DFT results

r²SCAN gives interstitial H near the interface of amorphous Al2O3 on ZnO(11-20) (on the a-Al2O3 side, 1.8 Å from interface 1, bonds: 1 O at charge +1, 1 Al at charge -1) (remark: one site in one model; one charge is only metastable; not converged with the cell's size; the same calculation in HSE06 missed its lab check) an ε(+1/0) − E_VBM, ZnO of 4.42 eV and an ε(+1/-1) − E_VBM, ZnO of 2.62 eV.